First-principles data

Formula; Symmetry; System; Functional; Remark; Result
reaction Ni(iPr-dad)2(g) + 2 SiH2Cl2(g) → NiSi2(s) + 2 iPr-dad(g) + 4 HCl(g); -; iPr-dad: 1,4-diisopropyl-1,4-diazabutadiene; r2SCAN+rVV10//rev-vdW-DF2; this method missed its lab check, putting depositions too far uphill; "ZPE-uncorrected reaction energy (electronic energies only) 2.82 eV; reaction free energy at 200 °C with each gas at 1 bar 0.50 eV; reaction free energy at 300 °C with each gas at 1 bar 0.05 eV; reaction free energy at 400 °C with each gas at 1 bar -0.40 eV"
4H-silicon carbide; P6₃mc, no. 186; Si_C–F_C pair, 4H polytype, charge 0, spin 1/2, on the quasi-cubic site of C and the quasi-cubic site of C, about C1 symmetry, nucleus: C with 4 Si at 1.86 to 1.91 Å, 4.98 Å from the atom with the most spin; HSE06; -; "isotropic ¹³C hyperfine coupling constant 31.6 MHz; dipolar ¹³C hyperfine coupling constant T (A∥ = a_iso + 2T) 4.76 MHz; net unpaired spin inside the atomic Voronoi polyhedron 0.044 electrons; PAW-sphere s spin population of the atom 0.005 electrons; integrated p spin density inside the atomic PAW sphere 0.026 electrons"
hydroxylated α-Al2O3(0001), with 15.3 bridging OH per nm²; -; band of the twist of CH2 bonded to two C (one mode per cell) at the reacting site after the step O-H* + Si(nPr)Cl3 → O-Si(nPr)Cl2* + HCl, 1.4 nm² cell; r2SCAN+rVV10; "such values missed their lab check in r2SCAN+rVV10; the product may have lower forms"; "harmonic vibrational frequency 1328 cm⁻¹; harmonic wavenumber ν̃ of the deuterated analogue (D instead of H) 975 cm⁻¹"
amorphous Ga-Zn oxide (Ga:Zn = 1:1); -; "O atom (bonded to 1 Ga and 2 Zn; to 1 Ga and 3 Zn without the defect; 2.62 Å from the defect) at an O vacancy (charge +2; the missing O was bonded to 4 Zn; nearest metals Zn at 2.3 Å, Zn at 2.5 Å, Zn at 2.7 Å, Zn at 2.7 Å and Ga at 3.3 Å)"; LAK on r2SCAN geometries; "such values missed their lab check; a learned potential made the glass"; nuclear quadrupole coupling constant C_Q of ¹⁷O 3.83 MHz
the reaction Mo((CH3)3CN)2(N(CH3)2)2* → Mo((CH3)3CN)(N(CH3)2)2* + (CH3)3CN* on Mo(321) precovered with 1.8 (CH3)3CN per nm²; -; 1.67 nm² cell; optB88-vdW//rev-vdW-DF2; the same calculation in rev-vdW-DF2 missed its lab check on clean surfaces' barriers; E_TS relative to the gas-phase reactant -3.32 eV
clean (110) surface of tungsten; -; "band of the bend of CH bonded to two C and two W (mixed with the bend of CH bonded to two C and W; C-C stretch of CH bonded to two C and W; the 2nd highest in wavenumber of 5 such; one mode per cell) at the reacting site after the step RuCp2 → Ru(C5H5)* + C5H5*, 1.1 nm² surface cell"; rev-vdW-DF2; "such values missed their lab check in r2SCAN+rVV10; the product may have lower forms"; harmonic vibrational frequency 1010 cm⁻¹
amorphous multicomponent oxide with In, Ga and Zn cations in a mole ratio of 2:1:3; -; "O atom (bonded to 2 In and 1 Zn; 3.71 Å from the defect) at an O vacancy holding one H (charge -1; as H on metal; the missing O was bonded to 2 In and 2 Zn; nearest metals In at 1.4 Å, In at 2.3 Å, Zn at 2.4 Å, Zn at 3.1 Å and Zn at 3.1 Å)"; r2SCAN; "not checked against measurements; a learned potential made the glass; it may ionize in a larger cell; metals trap two of the electrons, and in HSE06 such forms are almost never as stable as charge +1; without the cell's charged background, about 0.2 eV higher per unit of positive charge; with the core hole its sign may differ"; "O 1s XPS binding energy shift (initial-state approximation) referenced to the mean of all O sites in the defect-free film -0.46 eV; initial-state ΔBE(O 1s) vs. the same atom without the defect -0.18 eV"
Al₂O₃/Al₀.₂₅Ga₀.₇₅N(0001) interface with a nearby nitrogen vacancy; -; in Al₀.₂₅Ga₀.₇₅N, 6.1 Å from interface 2 (Al₀.₂₅Ga₀.₇₅N (000-1), N face, against Al₂O₃), 4 Ga neighbours; HSE06; one site in one model; "total spin moment in charge state +1 0.00 μB; shortest Ga–Ga internuclear distance across the vacancy with defect charge q = +1 3.08 angstrom"
bixbyite indium oxide; Ia-3, no. 206; Ti_In–N_O pair, charge +3, spin 1/2, on the In site with 6 O at a mean 2.19 Å, about C1 symmetry, nucleus: O with 4 In at 2.09 to 2.30 Å, 3.24 Å from the atom with the most spin; r2SCAN on HSE06 geometries; in a test radical the isotropic part was over 25% off the all-electron value; "isotropic hyperfine parameter a for ¹⁷O -2.87 MHz; ¹⁷O anisotropic hfi parameter (A∥ − a)/2 -2.33 MHz"
amorphous InGaZnO4 with 6.9 OH per nm²; -; "band of the Zn-C stretch of CH2 bonded to C and Zn (mixed with the Ga-O stretch of O bonded to Ga, In and Zn; one mode per cell) at the reacting site after the step O-H* + ZnEt2 → O-ZnEt* + C2H6, 1.2 nm² cell"; r2SCAN+rVV10; "such values missed their lab check in r2SCAN+rVV10; one small patch, and a learned potential made the glass; noisy force constants; the product may have lower forms"; harmonic vibrational frequency 547 cm⁻¹
wurtzite zinc oxide; -; N_O–Ag_Zn pair, charge +1, spin 1/2, about Cs symmetry, nucleus: O with 1 N at 1.27 Å and 2 Zn at 2.10 Å, 1.27 Å from the atom with the most spin; HSE06; "this charge is never the stable one; the ground state is unsure"; "isotropic hyperfine parameter a for ¹⁷O -39.0 MHz; ¹⁷O anisotropic hfi parameter (A∥ − a)/2 36.1 MHz; nuclear quadrupole coupling constant of ¹⁷O -8.56 MHz; asymmetry parameter η 0.52; net unpaired spin inside the atomic Voronoi polyhedron 0.372 electrons; PAW-sphere s spin population of the atom 0.006 electrons"
Ge(100)-(2×1) with two H atoms per dimer, one at each end; -; "C atom (in CH3; bonded to 3 H, and to Ge of the surface) of reacted InMe3 (split into C2H6In (on Ge) and CH3 (on Ge)), 0.78 nm⁻² coverage"; HSE06 ΔSCF on r2SCAN+rVV10 geometries; "not checked against measurements; other products may be lower"; C 1s CLS (ref.: C bonded to 3 H and In in InMe3 gas) -0.28 eV
Ti₂N (dititanium nitride); P4₂/mnm, no. 136; anti-rutile-type structure, in tension along [001], other stresses relaxed; r2SCAN; -; "lateral strain ε_lat parallel to [100] at 1% axial extension -0.2 %; lateral strain ε_lat parallel to [100] at 2.5% axial extension -0.5 %; lateral strain ε_lat parallel to [100] at 5% axial extension -1.0 %; lateral strain ε_lat parallel to [100] at 7.5% axial extension -1.5 %; lateral strain ε_lat parallel to [100] at 10% axial extension -2.0 %; lateral strain ε_lat parallel to [100] at 12.5% axial extension -2.6 %"
Si(100)-(2×1) slab with one OH at the same end of every dimer in a row and one H at the opposite end; -; "surface Si atom (bonded to H and 2 Si, and to Ge of the adsorbate; 1.5 Å below the adsorbate-free surface's top heavy atom) beside reacted GeCl4 (split into Cl3Ge (on Si) and Cl (on Si)), 0.85 nm⁻² coverage"; PBEsol ΔSCF on r2SCAN+rVV10 geometries; "its lab check passed, but had no case like this; the surface is metastable, as it has a lower form; includes a rearrangement of the slab; other products may be lower"; "Si 2p3/2 core ionization energy (relative to the vacuum level of the surface with no adsorbate, calibrated using one experimental peak) 104.30 eV; Si 2p3/2 core-level shift with respect to the substrate line 0.59 eV"
the reaction TiCpCl3* → TiCl3* + (Cp)* on Si-terminated C54-TiSi2(111) precovered with 17.6 Ti per nm²; -; 1.36 nm² cell; harmonic transition-state theory on rev-vdW-DF2; "this method missed its lab check on clean surfaces' barriers; the program warned about an electronic state; an adsorbed state may be short-lived; it may split as it lands; DFT didn't follow the whole path; may be too fast, as any rise to the separated fragments isn't counted"; "log10 of the forward rate constant in s⁻¹ at 200 °C 6.1; log10 of the forward rate constant in s⁻¹ at 300 °C 7.3; log10 of the forward rate constant in s⁻¹ at 400 °C 8.2"
Si-site Cu at the commensurate tetragonal MoSi₂(110)/TiN(111) heterointerface, N-terminated on the TiN side; -; energetically preferred site, 0.71 nm² of interface per solute atom, 4:9 surface cells matched at 0.1°, mismatch strain of 0.9% and 0.6% taken up by TiN; r2SCAN; an idealized interface, with no sites tried inside the TiN; "distance between the copper solute and its closest nitrogen neighbor 2.00 angstrom; distance between the copper solute and its closest silicon neighbor 2.26 angstrom; distance between the copper solute and its closest molybdenum neighbor 2.60 angstrom; distance between the copper solute and its closest titanium neighbor 2.73 angstrom; Bader charge of solute Cu 0.18 e; copper solute atomic volume from Voronoi analysis 12.8 Å³"
In-vacancy defect near the interface of pseudomorphically strained In₀.₅Ga₀.₅As on InP(001); -; depth in InP = 0.8 Å relative to interface 1, first-shell neighbours 2×As, 2×P; HSE06; "one site in one model; this method missed its lab check"; Fermi contact coupling of 75As at the atom carrying the most spin, charge state -2 349.0 MHz
2H-WSe2 (P63/mmc) with Re on 3.12% of the W sites (5.0×10²⁰ cm⁻³); -; bulk layered crystal, periodic array of neutral dopants, at the undoped r2SCAN+rVV10 lattice, site symmetry mm2; r2SCAN+rVV10; "not checked against measurements; another form is close in energy, and other methods may prefer it"; "average bond length around Re 2.518 angstrom; length of the shortest bond to rhenium 2.482 angstrom; maximum nearest-neighbour distance of Re 2.536 angstrom; magnitude of the Re off-centring from the lattice site 0.16 angstrom; magnetic moment per dopant atom 0.99 μB; average first-shell distance around the replaced atom in the undoped lattice 2.533 angstrom"
selenium-substituted Zn₀.₆₇Mg₀.₃₃O in the wurtzite structure at an anion-site concentration of 4.17%; -; stress-free, Zn₃₂Mg₁₆O₄₆Se₂ SQS supercell, one configuration; LDA; the same calculation in r2SCAN+rVV10 missed its lab check; "high-frequency dielectric constant perpendicular to the c axis 4.23; ε_zz^∞ (z ∥ c) 4.33"
amorphous gallium zinc oxide with an atomic Ga:Zn ratio of 5:1; -; "O vacancy (charge +1; the missing O was bonded to 3 Ga; nearest metals Ga at 1.5 Å, Ga at 1.7 Å, Ga at 3.0 Å, Ga at 3.2 Å and Ga at 3.6 Å)"; HSE06 on r2SCAN geometries; "not checked against measurements; a learned potential made the glass; this form is never the stable one in HSE06"; "standard deviation σ of the entire In, Ga and H hyperfine pattern in ESR 52.6 mT; residual In, Ga and H hyperfine-induced ESR width without the dominant nucleus (SD of the full spectrum about its centre) 30.6 mT; PR_spin (fraction of cell, ≈170 atoms) 0.042"
Mg/Ge co-doped zinc-blende GaN (8.33% Mg and 8.33% Ge, as fractions of cation sites); -; stress-free, Ga₄₀Mg₄Ge₄N₄₈ SQS supercell, one configuration; r2SCAN; not checked against measurements; a lattice parameter 4.509 angstrom
gaseous RhCp(vtms)(CO); -; name: carbonyl(cyclopentadienyl)(vinyltrimethylsilane)rhodium; ωB97M-V//ωB97X-D3(BJ); -; "contribution of carbon 2p atomic orbitals to the molecular orbital holding the excess electron in the relaxed anion 39 %; contribution of rhodium 4d atomic orbitals to the molecular orbital holding the excess electron in the relaxed anion 38 %; contribution of carbon 2s atomic orbitals to the molecular orbital holding the excess electron in the relaxed anion 10 %; contribution of oxygen 2p atomic orbitals to the molecular orbital holding the excess electron in the relaxed anion 8 %; proportion of the added electron's orbital lying outside the occupied shells of the free atoms at the optimized anion geometry 6 %; rms radius of the added electron's orbital at the anion equilibrium geometry 2.2 angstrom"
single Sn adatom on bare Ti-terminated TiN(111); -; -; RPBE; "the same calculation in r2SCAN+rVV10 missed its lab check on metal adatoms; the program warned about an electronic state; the slab's magnetism may be an artefact"; E_ads (vs. isolated atom, negative = bound) -3.836 eV
monoclinic HfO2; P21/c; vacancy of Hf next to interstitial H, net spin 0 μB at charge -1 and 1 μB at charge -2, in a metastable form at charge -2; r2SCAN; "one charge is never the lowest (negative U); one vibration describes it poorly; such values missed their lab check"; "effective harmonic phonon energy of the q = -1 potential energy curve in the -1/-2 configuration coordinate diagram 65 meV; effective harmonic phonon energy of the q = -2 potential energy curve in the -1/-2 configuration coordinate diagram 33 meV"